[PBEsol+U] hafnium titanate (HfTiO4) in P21/m, No. 11, (010) surface, 3.8-Å-thick slab: EA = 3.2 eV
[r2SCAN meta-GGA] In2PAs(11-20) surface in R3m, No. 160, 6.3-Å-thick slab: EA = 4.4 eV
[SevenNet-l3i5 (machine-learned potential)] LuScSbBi in R3m, No. 160, neutral Li_i, 28-site supercell, all Δμ = 0 relative to the elemental phases: E_form = 0.3 eV
[GGA-PBEsol] W2SSe3 in P3m1, No. 156, neutral V_W (next to 6 Se), 24-site supercell, all Δμ = 0 relative to the elemental phases (remark: doubtful: it includes the strain energy of another functional's geometry): E_form = 4.8 eV
[PBE+D3(BJ)] LiCH3S3 in Pna21, No. 33, neutral V_H (site 3 of 3), 64 atoms per supercell: total spin moment per cell = 1 μ_B, highest spin magnetic moment among all atomic sites = 0.215 μ_B
[GGA-PBE] indium oxyfluoride (InOF) in Fddd, No. 70, Sn_In, 1/8 substitution: calculated max. energy gap near EF = 1.022 eV, calculated gap between the highest occupied and lowest unoccupied levels = 0.000 eV
[DFT-LDA] tetragonal LiH2N, neutral V_Li (14-fold site), 32 atoms per supercell: total spin moment per cell = 1 μ_B, highest spin magnetic moment among all atomic sites = 0.096 μ_B
[PBE+D3(BJ)] TiMo3S4Te4 in P3m1, neutral Te vacancy (site 1 of 4), 36-atom cell: average nearest-neighbor outward relaxation at the defect site = 0.286 angstrom, greatest distance moved by any host atom = 1.373 angstrom